a Si vacancy near the interface of SiO2 on 4H-SiC(1-100), 1.9 Å into the 4H-SiC from interface 1, at a site bonded to 4 C | HISS (remark: one site in one model; one charge is only metastable; the same calculation in HSE06 missed its lab check) | -3/-4 CTL referenced to the 4H-SiC VBM 4.17 eV